Simulation summary

## Sr₂ScSbO₆ [Fm-3m, No. 225]
HSE06 hybrid DFT results
theoretical band gap: 5.8 eV

## Pb₄CdSTe₄ [R3m, No. 160]
PBE0 results
theoretical band gap: 1.5 eV

## MoInZn₂ [P4/mmm, No. 123]
HSE06 hybrid DFT results
theoretical band gap: 0.0 eV

## half-Heusler MgCuSb [F-43m, No. 216], on the lattice of MgRhSb
DFT-LDA results
theoretical band gap: 0.0 eV

## Ga₃AlBAs₅ [R3m, No. 160], on the lattice of Ga3AlBP5
DFT (PBEsol) results
theoretical band gap: 0.3 eV

## Ge4S3Se3Te2 [P3m1], on the lattice of Sn4S3Se3Te2
HSE06 hybrid DFT results
theoretical band gap: 0.0 eV

## Cs₂AgNbSe₄ [Fddd, No. 70]
DFT-LDA results
theoretical band gap: 1.8 eV

## AlBN₂ [P-4m2, No. 115], -3% uniaxial strain along [100]
DFT-LDA results
theoretical band gap: 2.2 eV

## Ga₄B₂As₃Sb₃ [P3m1, No. 156], +1.5% biaxial strain in the (0001) plane, other dimensions held
r2SCAN meta-GGA results
theoretical band gap: 0.0 eV

## Mg₂RhAl₂In [C2/m, No. 12]
HSE06 hybrid DFT results
theoretical band gap: 0.0 eV

## Kr [P6₃/mmc, No. 194]
rVV10 results
theoretical band gap: 6.8 eV
experiment: Kr (solid, Fm-3m): band gap = 11.61 eV

## Cs₃TaSe₂Po₂ [Fmm2, No. 42]
HSE06 hybrid DFT results
theoretical band gap: 2.3 eV